DFT results

optB86b-vdW gives In5Sb3SnTe in P1, #1 (remark: doubtful: it includes the strain energy of another functional's geometry) a formation energy per atom of -0.1 eV atom⁻¹. r2SCAN+D3(BJ) predicts that ScSe3Si in R-3, #148 has an atomic volume of 24 Å^3/atom.